DFT-PBE gives MnCo2 (P-3m1) (-1% uniaxial strain along [1-100]) a density of states within about 0.2 eV of the Fermi level of 1.550 states/eV per atom and a mean Fermi velocity of 2.847 10⁵ m/s.
DFT-PBEsol gives Ni2InSb (Immm) a density of states within about 0.2 eV of the Fermi level of 0.560 states/eV per atom and a mean Fermi velocity of 4.777 10⁵ m/s.